First-principles data

O at the C position in 4H-SiC (4H polytype, off-center O on the hexagonal C site, neutral charge state, defect concentration 1×10²⁰ cm⁻³) was studied in PBEsol (partly with r2SCAN force constants) + T-matrix and Boltzmann transport (remark: the same calculation in r2SCAN missed its lab check; from a small supercell, whose images affect the defect strongly), where its mean defect scattering rate of 2 THz phonons equals 1.1 ns⁻¹, its mean defect scattering rate of 3 THz phonons equals 8.4 ns⁻¹, its mean defect scattering rate of 4 THz phonons equals 74 ns⁻¹, its mean defect scattering rate of 6 THz phonons equals 190 ns⁻¹, its mean defect scattering rate of 8 THz phonons equals 100 ns⁻¹ and its mean defect scattering rate of 12 THz phonons equals 100 ns⁻¹.